The (10-10) face of Zr8NO2 (space group P-3m1, #164) (d_slab = 5.8 Å) was studied in PBEsol, where its surface energy equals 1.59 J/m2. The (0001) face of Ca4Pt3 (space group R-3m, #166) (d_slab = 7.9 Å) was studied in HSE06 (remark: doubtful: it includes the strain energy of another functional's geometry), where its surface energy equals 0.51 J/m2. Within r2SCAN, the (100) face of ordered PdSe0.5S1.5 (space group P21, #4) (d_slab = 17.3 Å) is found to have a surface energy of 0.60 J/m2. Within SCAN+rVV10, the (100) face of ZrRhPdAl (space group I-4m2, #119) (d_slab = 4.1 Å) (remark: doubtful: it includes the strain energy of another functional's geometry) is found to have a surface energy of 1.91 J/m2. Within PBEsol, the (110) face of BaMgGe (space group P213, #198) (d_slab = 15.3 Å) is found to have a surface energy of 0.62 J/m2. Within SOGGA, the (10-10) face of ordered Na0.5Li0.5NbSe2 (space group P-3m1, #164) (d_slab = 12.1 Å) (remark: doubtful: it includes the strain energy of another functional's geometry) is found to have a surface energy of 1.25 J/m2. The (010) face of Ga2SSe2 (space group Cm, #8) (d_slab = 5.6 Å) was studied in HSE06, where its surface energy equals 0.36 J/m2. The (001) face of SrGeSe3 (space group C2/m, #12) (d_slab = 18.8 Å) was studied in PBEsol, where its surface energy equals 0.20 J/m2.